Simulation summary

ωB97M-V//ωB97X-D3(BJ) (ωB97X-V for some structures) gives the gas-phase ligand exchange Ru(C2H5)Cp(CO)2 + Al(CH3)3 → Ru(C2H5)(CH3)(CO)2 + Al(CH3)2Cp (remark: not checked against measurements) a ΔH of reaction at 298 K of 175.5 kJ mol⁻¹, a ΔG_r at 1 bar and 100 °C of 169.8 kJ mol⁻¹, a ΔG_r at 1 bar and 200 °C of 167.9 kJ mol⁻¹, a ΔG_r at 1 bar and 300 °C of 166.0 kJ mol⁻¹ and a ΔG_r at 1 bar and 400 °C of 163.9 kJ mol⁻¹.
r²SCAN-D4//ωB97X-D3(BJ) gives the gas-phase protolysis ReCl5 + CH3CH(CH3)OH → Re(CH3CH(CH3)O)Cl4 + HCl (remark: the same calculation in ωB97M-V missed its lab check on transition metals' reaction enthalpies; strong spin-orbit coupling is left out) a ΔH of reaction at 298 K of -37.3 kJ mol⁻¹.
ωB97M-V//ωB97X-D3(BJ) predicts that the vapor-phase conversion of HfH2(CH3O)2 and AlH3 into HfH3(CH3O) and AlH2(CH3O) by exchange of ligands (remark: not checked against measurements) has a ΔH of reaction at 298 K of 65.6 kJ mol⁻¹, a ΔG_r at 1 bar and 100 °C of 64.8 kJ mol⁻¹, a ΔG_r at 1 bar and 200 °C of 63.8 kJ mol⁻¹, a ΔG_r at 1 bar and 300 °C of 62.6 kJ mol⁻¹ and a ΔG_r at 1 bar and 400 °C of 61.4 kJ mol⁻¹.
PBE0-D3(BJ)//ωB97X-D3(BJ) gives the vapor-phase conversion of WO2Cl2 and Ga(CH3)3 into WO2(CH3)Cl and Ga(CH3)2Cl by exchange of ligands (remark: not checked against measurements) a ΔH of reaction at 298 K of -33.2 kJ mol⁻¹.
ωB97M-V//ωB97X-D3(BJ) gives Ga(CH3)3 + Si2Cl6 → Ga(SiCl3)(CH3)2 + SiCl3CH3 (silylation, gas phase) (remark: not checked against measurements) a ΔH of reaction at 298 K of -60.8 kJ mol⁻¹, a ΔG_r at 1 bar and 100 °C of -69.0 kJ mol⁻¹, a ΔG_r at 1 bar and 200 °C of -71.6 kJ mol⁻¹, a ΔG_r at 1 bar and 300 °C of -74.3 kJ mol⁻¹ and a ΔG_r at 1 bar and 400 °C of -77.1 kJ mol⁻¹.
PW6B95-D3(BJ)//ωB97X-D3(BJ) predicts that the gas-phase insertion CoCl2 + SiCl2 → Co(SiCl3)Cl (remark: the same calculation in ωB97M-V missed its lab check on transition metals' reaction enthalpies; a ground state's spin is unsure) has a ΔH of reaction at 298 K of -95.7 kJ mol⁻¹.
CCSD(T)//ωB97X-D3(BJ) gives the protolysis of Rh(C4H6)Cp with CH3SH in the gas phase, yielding Rh(CH2CHCHCH2)(CH3S) + CpH (remark: the same calculation in ωB97M-V missed its lab check on transition metals' reaction enthalpies) a ΔH of reaction at 298 K of 131.4 kJ mol⁻¹.
ωB97M-V//PBE0-D3(BJ) predicts that the gas-phase reaction Zn(C2H5)2 → Zn(CH3CH) + C2H6 (remark: not checked against measurements) has a molar reaction enthalpy at 298 K of 254.5 kJ mol⁻¹.
r²SCAN-D4//ωB97X-D3(BJ) gives the gas-phase reaction BF2CH3 + HF → BF3 + CH4 a ΔH of reaction at 298 K of -130.2 kJ mol⁻¹.
ωB97M-V//ωB97X-D3(BJ) gives the gas-phase ligand exchange Ir(acac)(cod) + Al(CH3)2Cl → Ir(cod)Cl + Al(acac)(CH3)2 (acac: acetylacetonate, cod: 1,5-cyclooctadiene) (remark: not checked against measurements) a ΔH of reaction at 298 K of -23.1 kJ mol⁻¹, a ΔG_r at 1 bar and 100 °C of -27.0 kJ mol⁻¹, a ΔG_r at 1 bar and 200 °C of -28.4 kJ mol⁻¹, a ΔG_r at 1 bar and 300 °C of -29.9 kJ mol⁻¹ and a ΔG_r at 1 bar and 400 °C of -31.4 kJ mol⁻¹.
CCSD(T)//ωB97X-D3(BJ) gives the gas-phase reaction GeCl4 + CH3C(O)OH → GeCl3OC(CH3)(O) + HCl a ΔH of reaction at 298 K of 22.2 kJ mol⁻¹.
r²SCAN-D4//ωB97X-D3(BJ) gives the gas-phase ligand exchange Al(CH3)2Cl + Al(N(CH3)2)3 → Al(N(CH3)2)(CH3)Cl + Al(N(CH3)2)2(CH3) (remark: not checked against measurements) a ΔH of reaction at 298 K of -12.8 kJ mol⁻¹.
PBE0-D3(BJ)//ωB97X-D3(BJ) gives the gas-phase oxidative addition Ir(hfac)(CO) + SiH2Cl2 → IrH(SiHCl2)(hfac)(CO) (hfac: hexafluoroacetylacetonate) (remark: the same calculation in ωB97M-V missed its lab check on transition metals' reaction enthalpies) a ΔH of reaction at 298 K of -274.2 kJ mol⁻¹.
PBE0-D3(BJ)//ωB97X-D3(BJ) gives the gas-phase oxidative addition Ru(CH3)Cp(CO) + HBr → RuH(CH3)CpBr(CO) (remark: the same calculation in ωB97M-V missed its lab check on transition metals' reaction enthalpies; a species has a lower, rearranged form) a ΔH of reaction at 298 K of -124.6 kJ mol⁻¹.
r²SCAN-D4//ωB97X-D3(BJ) predicts that the gas-phase abstraction Ru(MeCp)2 + CH3 → Ru(cyclo[C(CH2)CHCHCHCH])(MeCp) + CH4 (remark: the same calculation in ωB97M-V missed its lab check on transition metals' reaction enthalpies) has a ΔH of reaction at 298 K of -55.4 kJ mol⁻¹.
PBE0-D3(BJ)//ωB97X-D3(BJ) gives the gas-phase reaction of RhH(PF3)3 with SiH2Cl2 giving the oxidative-addition product RhH2(SiHCl2)(PF3)3 (remark: the same calculation in ωB97M-V missed its lab check on transition metals' reaction enthalpies) a ΔH of reaction at 298 K of -106.7 kJ mol⁻¹.
r²SCAN-D4//ωB97X-D3(BJ) gives the gas-phase silylation Sc(N(CH3)2)3 + Si2H6 → Sc(N(CH3)2)2(SiH3) + SiH3N(CH3)2 (remark: not checked against measurements) a ΔH of reaction at 298 K of 48.5 kJ mol⁻¹.
r²SCAN-D4//ωB97X-D3(BJ) gives the vapor-phase conversion of VCl4 and BH3 into VHCl3 and BH2Cl by exchange of ligands (remark: not checked against measurements) a ΔH of reaction at 298 K of 46.2 kJ mol⁻¹.
ωB97M-V//ωB97X-D3(BJ) gives the gas-phase reaction Hf(CH3O)3Cp + Si(OH)3(Si(OH)3) → Hf(Si(OH)3)(CH3O)2Cp + Si(OH)3(OCH3) (second reactant: a molecular model of an oxygen vacancy, which is an Si-Si bond; surface modeled: silica) (remark: not checked against measurements) a ΔH of reaction at 298 K of 13.8 kJ mol⁻¹, a ΔG_r at 1 bar and 100 °C of 11.5 kJ mol⁻¹, a ΔG_r at 1 bar and 200 °C of 10.9 kJ mol⁻¹, a ΔG_r at 1 bar and 300 °C of 10.3 kJ mol⁻¹ and a ΔG_r at 1 bar and 400 °C of 9.7 kJ mol⁻¹.
ωB97M-V//ωB97X-D3(BJ) gives the vapor-phase conversion of InH2(CH3) and SiH4 into InH3 and SiH3CH3 by exchange of ligands (remark: not checked against measurements) a ΔH of reaction at 298 K of -21.7 kJ mol⁻¹, a ΔG_r at 1 bar and 100 °C of -17.1 kJ mol⁻¹, a ΔG_r at 1 bar and 200 °C of -16.2 kJ mol⁻¹, a ΔG_r at 1 bar and 300 °C of -15.4 kJ mol⁻¹ and a ΔG_r at 1 bar and 400 °C of -14.7 kJ mol⁻¹.
PW6B95-D3(BJ)//ωB97X-D3(BJ) gives the gas-phase reaction of Mo(C6H6)(CO)2 with CH3OH giving the oxidative-addition product MoH(C6H6)(CH3O)(CO)2 (remark: the same calculation in ωB97M-V missed its lab check on transition metals' reaction enthalpies; the path may end in a higher isomer of the product) a ΔH of reaction at 298 K of -53.7 kJ mol⁻¹.
ωB97M-V//ωB97X-D3(BJ) gives the gas-phase reaction HfCp2Cl2 + cyclo[OSiH2OSiH2OSiH2] → Hf(OSiH2OSiH2OSiH2(cyclo[CHCHCHCHCH]))CpCl2 (second reactant: a molecular model of a siloxane ring of three Si; surface modeled: silica) (remark: not checked against measurements) a ΔH of reaction at 298 K of 38.0 kJ mol⁻¹, a ΔG_r at 1 bar and 100 °C of 92.7 kJ mol⁻¹, a ΔG_r at 1 bar and 200 °C of 109.4 kJ mol⁻¹, a ΔG_r at 1 bar and 300 °C of 126.1 kJ mol⁻¹ and a ΔG_r at 1 bar and 400 °C of 143.0 kJ mol⁻¹.
r²SCAN-D4//ωB97X-D3(BJ) predicts that the gas-phase protolysis Al(C2H5)3 + CH3C(O)OH → Al(CH3C(O)O)(C2H5)2 + C2H6 has a ΔH of reaction at 298 K of -238.0 kJ mol⁻¹.
r²SCAN-D4//ωB97X-D3(BJ) predicts that the vapor-phase conversion of Rh(CH3)F5 and Al(CH3)3 into Rh(CH3)2F4 and Al(CH3)2F by exchange of ligands (remark: not checked against measurements; a species has a lower, rearranged form; a species is a high-lying quartet, not what would really form) has a ΔH of reaction at 298 K of -315.4 kJ mol⁻¹.
ωB97M-V//ωB97X-D3(BJ) predicts that the gas-phase reaction of Ir(CH2CHCH2)(CO)2 with CH4 giving the oxidative-addition product IrH(CH2CHCH2)(CH3)(CO)2 (remark: this method missed its lab check on transition metals' reaction enthalpies) has a ΔH of reaction at 298 K of 39.1 kJ mol⁻¹, a ΔG_r at 1 bar and 100 °C of 93.9 kJ mol⁻¹, a ΔG_r at 1 bar and 200 °C of 108.4 kJ mol⁻¹, a ΔG_r at 1 bar and 300 °C of 122.6 kJ mol⁻¹ and a ΔG_r at 1 bar and 400 °C of 136.5 kJ mol⁻¹.
r²SCAN-D4//ωB97X-D3(BJ) gives the gas-phase protolysis Ni(acac)2 + (CH3)3CNH2 → Ni((CH3)3CNH)(acac) + Hacac (Hacac: acetylacetone (enol), acac: acetylacetonate) (remark: the same calculation in ωB97M-V missed its lab check on transition metals' reaction enthalpies; a ground state's spin is unsure) a ΔH of reaction at 298 K of 102.3 kJ mol⁻¹.
PW6B95-D3(BJ)//ωB97X-D3(BJ) gives the vapor-phase conversion of TiHF3 and AlH3 into TiH2F2 and AlH2F by exchange of ligands (remark: not checked against measurements) a ΔH of reaction at 298 K of 29.0 kJ mol⁻¹.
CCSD(T)//ωB97X-D3(BJ) gives the gas-phase protolysis SiH3N(CH3)2 + CH3CH2OH → SiH3OCH2CH3 + HN(CH3)2 a ΔH of reaction at 298 K of -42.2 kJ mol⁻¹.
PBE0-D3(BJ)//ωB97X-D3(BJ) gives the gas-phase reaction of Pt(CH3)2(CO) with HI giving the oxidative-addition product PtH(CH3)2I(CO) (remark: the same calculation in ωB97M-V missed its lab check on transition metals' reaction enthalpies; a species has a lower, rearranged form) a ΔH of reaction at 298 K of -80.9 kJ mol⁻¹.
ωB97M-V//ωB97X-D3(BJ) predicts that the gas-phase ligand exchange Ta(CH3O)5 + Si2H6 → TaH(CH3O)4 + CH3OSiH2SiH3 (remark: not checked against measurements) has a ΔH of reaction at 298 K of 47.7 kJ mol⁻¹, a ΔG_r at 1 bar and 100 °C of 40.9 kJ mol⁻¹, a ΔG_r at 1 bar and 200 °C of 39.6 kJ mol⁻¹, a ΔG_r at 1 bar and 300 °C of 38.5 kJ mol⁻¹ and a ΔG_r at 1 bar and 400 °C of 37.4 kJ mol⁻¹.
ωB97M-V//ωB97X-D3(BJ) predicts that the gas-phase reaction Pt(CH3)(OH)(CO)2 + H2O → Pt(OH)2(CO)2 + CH4 (remark: this method missed its lab check on transition metals' reaction enthalpies) has a ΔH of reaction at 298 K of 8.2 kJ mol⁻¹, a ΔG_r at 1 bar and 100 °C of 12.5 kJ mol⁻¹, a ΔG_r at 1 bar and 200 °C of 13.6 kJ mol⁻¹, a ΔG_r at 1 bar and 300 °C of 14.7 kJ mol⁻¹ and a ΔG_r at 1 bar and 400 °C of 15.8 kJ mol⁻¹.
ωB97M-V//ωB97X-D3(BJ) predicts that the gas-phase oxidative addition Ru(CH2CHCHCH2)(CO)2 + CH3OH → RuH(CH2CHCHCH2)(CH3O)(CO)2 (remark: this method missed its lab check on transition metals' reaction enthalpies; a species has a lower, rearranged form) has a ΔH of reaction at 298 K of -0.9 kJ mol⁻¹, a ΔG_r at 1 bar and 100 °C of 62.5 kJ mol⁻¹, a ΔG_r at 1 bar and 200 °C of 79.5 kJ mol⁻¹, a ΔG_r at 1 bar and 300 °C of 96.4 kJ mol⁻¹ and a ΔG_r at 1 bar and 400 °C of 113.1 kJ mol⁻¹.